{"compound": "monoclinic hafnium oxide", "space_group": "P21/c, No. 14", "system": "Sc_{Hf}–Nb_{Hf} pair, charge +1, spin 1/2, about C1 symmetry, nucleus: Sc with 7 O at 2.12 to 2.28 Å, part of the defect, 2.19 Å from the atom with the most spin", "method": "HSE06 hybrid DFT", "net spin on the atom (in its Voronoi cell) [electrons]": -0.007, "net s spin on the atom (in its PAW sphere) [electrons]": -0.001, "net p spin on the atom (in its PAW sphere) [electrons]": -0.002, "net d spin on the atom (in its PAW sphere) [electrons]": -0.008}
{"compound": "3C-silicon carbide", "system": "Cu_{Si}, 3C polytype, charge -2, spin 1/2, about C1 symmetry, nucleus: Si with 4 C at 1.83 to 1.91 Å, 3.05 Å from the atom with the most spin", "method": "PBEsol on HSE06 geometries", "net spin on the atom (in its Voronoi cell) [electrons]": 0.010}
{"compound": "InGaZnO4", "space_group": "P2/m", "system": "W on In's site next to Zn on Ga's site, Ga and Zn ordered in rows, charge 0, spin 1, on the In site with 6 O at a mean 2.19 Å, about Cs symmetry, nucleus: W with 6 O at 2.02 to 2.14 Å, part of the defect and with the most spin", "method": "r2SCAN on HSE06 geometries", "remark": "sensitive to the k-mesh", "net spin on the atom (in its Voronoi cell) [electrons]": 1.475}
{"compound": "HfZrO4", "space_group": "Pc", "system": "Sr on Hf's site next to Ti on Hf's site, polar orthorhombic phase, Hf and Zr in alternate (001) planes, charge -1, spin 1/2, about C1 symmetry, nucleus: Sr with 8 O at 2.33 to 3.02 Å, part of the defect, 2.33 Å from the atom with the most spin", "method": "DD-PBE0 on HSE06 geometries", "remark": "this charge is never the stable one", "net spin on the atom (in its Voronoi cell) [electrons]": 0.021}
{"compound": "zinc blende gallium phosphide", "system": "Zn_{Ga}–Mg_{Ga} pair, charge -1, spin 1/2, about Cs symmetry, nucleus: P with 3 Ga at 2.34 to 2.36 Å and 1 Zn at 2.40 Å, 3.68 Å from the atom with the most spin", "method": "PBEsol on HSE06 geometries", "remark": "probably depends on the cell's size", "net spin on the atom (in its Voronoi cell) [electrons]": 0.097}
{"compound": "α-alumina", "space_group": "R-3c, No. 167", "system": "La_{Al}–Hf_{Al} pair, charge +2, spin 1/2, about C1 symmetry, nucleus: La with 11 O at 2.13 to 3.06 Å, part of the defect, 4.13 Å from the atom with the most spin", "method": "HSE06 hybrid DFT", "net spin on the atom (in its Voronoi cell) [electrons]": 0.030, "net s spin on the atom (in its PAW sphere) [electrons]": 0.003, "net p spin on the atom (in its PAW sphere) [electrons]": 0.019, "net d spin on the atom (in its PAW sphere) [electrons]": 0.009, "net f spin on the atom (in its PAW sphere) [electrons]": 0.002}
{"compound": "diamond cubic silicon", "system": "Zn_{Si}–Te_{Si} pair, charge +1, spin 1/2, about Cs symmetry, nucleus: Si with 4 Si at 2.35 to 2.36 Å, 3.79 Å from the atom with the most spin, mean of 2 alike", "method": "r2SCAN on HSE06 geometries", "remark": "probably depends on the cell's size", "net spin on the atom (in its Voronoi cell) [electrons]": 0.018}
{"compound": "wurtzite aluminum nitride", "space_group": "P63mc, No. 186", "system": "Ti_{Al}–S_{N} pair, charge +1, spin 1/2, about Cs symmetry, nucleus: Ti with 4 N at 1.91 to 2.38 Å and 1 S at 2.36 Å, part of the defect and with the most spin", "method": "r2SCAN on HSE06 geometries", "net spin on the atom (in its Voronoi cell) [electrons]": 0.806}
{"compound": "monoclinic zirconia", "system": "Nb_{Zr}–N_{O} pair, charge -1, spin 1/2, on the O site with 4 Zr at a mean 2.21 Å, about C1 symmetry, nucleus: Zr with 6 O at 2.07 to 2.31 Å and 1 N at 2.19 Å, 3.34 Å from the atom with the most spin", "method": "r2SCAN on HSE06 geometries", "net spin on the atom (in its Voronoi cell) [electrons]": 0.019}
{"compound": "zinc blende Si0.5Ge0.5", "system": "Zn_{Si}, an ordered alloy, charge -1, spin 1/2, about Cs symmetry, nucleus: Si with 4 Ge at 2.40 to 2.41 Å, 6.05 Å from the atom with the most spin, mean of 2 alike", "method": "HSE06 hybrid DFT", "remark": "probably depends on the cell's size", "net spin on the atom (in its Voronoi cell) [electrons]": 0.029, "net s spin on the atom (in its PAW sphere) [electrons]": 0.001, "net p spin on the atom (in its PAW sphere) [electrons]": 0.013, "net d spin on the atom (in its PAW sphere) [electrons]": 0.001}
{"compound": "wurtzite gallium nitride", "space_group": "P63mc, No. 186", "system": "Mn_{Ga}–Al_{Ga} pair, charge 0, spin 2, about Cs symmetry, nucleus: Mn with 4 N at 1.95 to 2.02 Å, part of the defect and with the most spin", "method": "HSE06 hybrid DFT", "net spin on the atom (in its Voronoi cell) [electrons]": 3.820, "net s spin on the atom (in its PAW sphere) [electrons]": 0.025, "net p spin on the atom (in its PAW sphere) [electrons]": 0.056, "net d spin on the atom (in its PAW sphere) [electrons]": 3.647}
{"compound": "hexagonal lanthanum oxide", "space_group": "P-3m1, No. 164", "system": "Ge_{La}–F_{O} pair, charge -1, spin 1/2, on the O site with 4 La at a mean 2.39 Å, about C1 symmetry, nucleus: La with 7 O at 2.35 to 2.81 Å, 3.9 Å from the atom with the most spin", "method": "r2SCAN on HSE06 geometries", "remark": "this charge is never the stable one", "net spin on the atom (in its Voronoi cell) [electrons]": 0.007}
{"compound": "rutile titanium dioxide", "space_group": "P42/mnm, No. 136", "system": "Ag_{Ti}, charge 0, spin 1/2, about D2h symmetry, nucleus: Ti with 6 O at 1.92 to 2.02 Å, 2.97 Å from the atom with the most spin, mean of 2 alike", "method": "PBEsol on HSE06 geometries", "remark": "this charge is never the stable one", "net spin on the atom (in its Voronoi cell) [electrons]": 0.013}
{"compound": "cassiterite (tin dioxide)", "system": "Ir_{Sn}, charge +1, spin 1, about D2h symmetry, nucleus: Sn with 6 O at 2.06 to 2.08 Å, 5.87 Å from the atom with the most spin, mean of 4 alike", "method": "DD-PBE0 on HSE06 geometries", "net spin on the atom (in its Voronoi cell) [electrons]": 0.000}
{"compound": "α-quartz SiO2", "space_group": "P3221", "system": "Cd on Si's site, charge -1, spin 1/2, about C1 symmetry, nucleus: Cd with 4 O at 2.03 to 2.40 Å, part of the defect, 2.4 Å from the atom with the most spin", "method": "PBEsol on HSE06 geometries", "net spin on the atom (in its Voronoi cell) [electrons]": 0.008}
{"compound": "cubic diamond (carbon)", "system": "Tc_{C}, charge 0, spin 1/2, about D2d symmetry, nucleus: C with 4 C at 1.54 to 1.56 Å, 2.96 Å from the atom with the most spin, mean of 8 alike", "method": "r2SCAN on HSE06 geometries", "net spin on the atom (in its Voronoi cell) [electrons]": -0.001}